DFT results

Task: estimate the LAK on r²SCAN geometries result for an In atom (with a share of the trapped electrons; neighbours O at 2.14, 2.29, 2.37 and 2.49 Å; H at 2.03 Å; nearest metal Ga at 2.77 Å; 1.65 Å from the defect) at an O vacancy holding one H (charge -1; as H on metal; the missing O was bonded to 1 In and 2 Ga; nearest metals In at 1.7 Å, Ga at 1.9 Å, Ga at 2.4 Å, In at 3.2 Å and Ga at 3.4 Å) in indium gallium oxide (amorphous, 2 In per 1 Ga) (remark: such values missed their lab check, which had only other elements; a learned potential made the glass; it may ionize in a larger cell; metals trap two of the electrons, and in HSE06 such forms are almost never as stable as charge +1).
Answer: C_Q (e²qQ/h) of ¹¹⁵In -246 MHz and electric field gradient asymmetry parameter 0.77